Simulation summary

[r2SCAN] tetragonal CdAg2GeTe4 [I-4]: BTE-calculated LTC along the a axis at room temperature using r2SCAN = 1.08 W m⁻¹ K⁻¹, lattice thermal conductivity along the b axis at room temperature (BTE, r2SCAN) = 1.08 W m⁻¹ K⁻¹, lattice contribution to the c-axis thermal conductivity at room temperature from Boltzmann transport theory at the r2SCAN level = 1.11 W m⁻¹ K⁻¹, mean free path above which phonons carry half of the heat at room temperature (Boltzmann transport, r²SCAN) = 61.5 nm, κL (avg., isotopically pure, 300 K, r2SCAN-BTE) = 1.10 W m⁻¹ K⁻¹, 4-phonon to total scattering rate ratio for heat-carrying modes (phonon BTE, r2SCAN, 300 K) = 27.0 %
[r2SCAN] ZnGeAsP [I212121]: BTE-calculated LTC along the a axis at room temperature using r2SCAN = 22.28 W m⁻¹ K⁻¹, lattice thermal conductivity along the b axis at room temperature (BTE, r2SCAN) = 23.37 W m⁻¹ K⁻¹, lattice contribution to the c-axis thermal conductivity at room temperature from Boltzmann transport theory at the r2SCAN level = 22.33 W m⁻¹ K⁻¹, mean free path above which phonons carry half of the heat at room temperature (Boltzmann transport, r²SCAN) = 297.3 nm, κL (avg., isotopically pure, 300 K, r2SCAN-BTE) = 23.60 W m⁻¹ K⁻¹, r2SCAN four-phonon scattering fraction for heat-carrying modes at room temperature = 7.6 %
[r2SCAN+rVV10] monoclinic Mg3Se2S [Cc]: BTE-calculated LTC along the a axis at room temperature using r2SCAN = 13.11 W m⁻¹ K⁻¹, lattice thermal conductivity along the b axis at room temperature (BTE, r2SCAN) = 11.05 W m⁻¹ K⁻¹, lattice contribution to the c-axis thermal conductivity at room temperature from Boltzmann transport theory at the r2SCAN level = 12.92 W m⁻¹ K⁻¹, mean free path above which phonons carry half of the heat at room temperature (Boltzmann transport, r²SCAN) = 130.6 nm, κL (avg., isotopically pure, 300 K, r2SCAN-BTE) = 12.82 W m⁻¹ K⁻¹, 4-phonon to total scattering rate ratio for heat-carrying modes (phonon BTE, r2SCAN, 300 K) = 10.5 %
[r2SCAN+rVV10] zinc blende beryllium telluride: BTE-calculated LTC along the a axis at room temperature using r2SCAN = 83.41 W m⁻¹ K⁻¹, lattice thermal conductivity along the b axis at room temperature (BTE, r2SCAN) = 83.41 W m⁻¹ K⁻¹, lattice contribution to the c-axis thermal conductivity at room temperature from Boltzmann transport theory at the r2SCAN level = 83.41 W m⁻¹ K⁻¹, mean free path above which phonons carry half of the heat at room temperature (Boltzmann transport, r²SCAN) = 177.2 nm, κL (avg., isotopically pure, 300 K, r2SCAN-BTE) = 169.18 W m⁻¹ K⁻¹, 4-phonon to total scattering rate ratio for heat-carrying modes (phonon BTE, r2SCAN, 300 K) = 10.6 %
[r2SCAN] cubic HfAg3Te4 [P-43m] (remark: without scattering by electrons; metallic, and in good metals electrons carry most of the heat; the lattice part leaves out scattering by electrons, so may be too high): BTE-calculated LTC along the a axis at room temperature using r2SCAN = 1.06 W m⁻¹ K⁻¹, lattice thermal conductivity along the b axis at room temperature (BTE, r2SCAN) = 1.06 W m⁻¹ K⁻¹, lattice contribution to the c-axis thermal conductivity at room temperature from Boltzmann transport theory at the r2SCAN level = 1.06 W m⁻¹ K⁻¹, κL (avg., isotopically pure, 300 K, r2SCAN-BTE) = 1.06 W m⁻¹ K⁻¹, highest principal lattice thermal conductivity (LTC) at room temperature from an r2SCAN phonon BTE calculation = 1.06 W m⁻¹ K⁻¹
[r2SCAN] hexagonal Ta6Sr3Si4O26 [P-62m]: BTE-calculated LTC along the a axis at room temperature using r2SCAN = 1.13 W m⁻¹ K⁻¹, lattice thermal conductivity along the b axis at room temperature (BTE, r2SCAN) = 1.13 W m⁻¹ K⁻¹, lattice contribution to the c-axis thermal conductivity at room temperature from Boltzmann transport theory at the r2SCAN level = 2.09 W m⁻¹ K⁻¹, mean free path above which phonons carry half of the heat at room temperature (Boltzmann transport, r²SCAN) = 1.7 nm, κL (avg., isotopically pure, 300 K, r2SCAN-BTE) = 1.48 W m⁻¹ K⁻¹, 4-phonon to total scattering rate ratio for heat-carrying modes (phonon BTE, r2SCAN, 300 K) = 16.7 %
[r2SCAN] half-Heusler SnRhTa: BTE-calculated LTC along the a axis at room temperature using r2SCAN = 19.14 W m⁻¹ K⁻¹, lattice thermal conductivity along the b axis at room temperature (BTE, r2SCAN) = 19.14 W m⁻¹ K⁻¹, lattice contribution to the c-axis thermal conductivity at room temperature from Boltzmann transport theory at the r2SCAN level = 19.14 W m⁻¹ K⁻¹, mean free path above which phonons carry half of the heat at room temperature (Boltzmann transport, r²SCAN) = 59.0 nm, κL (avg., isotopically pure, 300 K, r2SCAN-BTE) = 19.50 W m⁻¹ K⁻¹, 4-phonon to total scattering rate ratio for heat-carrying modes (phonon BTE, r2SCAN, 300 K) = 3.1 %
[r2SCAN] tetragonal barium ditelluride (BaTe2) [I4/mcm]: BTE-calculated LTC along the a axis at room temperature using r2SCAN = 1.42 W m⁻¹ K⁻¹, lattice thermal conductivity along the b axis at room temperature (BTE, r2SCAN) = 1.42 W m⁻¹ K⁻¹, lattice contribution to the c-axis thermal conductivity at room temperature from Boltzmann transport theory at the r2SCAN level = 1.39 W m⁻¹ K⁻¹, mean free path above which phonons carry half of the heat at room temperature (Boltzmann transport, r²SCAN) = 9.4 nm, κL (avg., isotopically pure, 300 K, r2SCAN-BTE) = 1.42 W m⁻¹ K⁻¹, 4-phonon to total scattering rate ratio for heat-carrying modes (phonon BTE, r2SCAN, 300 K) = 10.0 %